Simulation summary

gas-phase silyl group transfer between IrCl(CO)3 and Si2Cl6 producing Ir(SiCl3)(CO)3 and SiCl4
functional: PW6B95-D3(BJ)//ωB97X-D3(BJ)
remark: not checked against measurements
enthalpy change at 298 K from the separated reactants to the singlet activated complex of step 1 of 2: 93.0 kJ mol⁻¹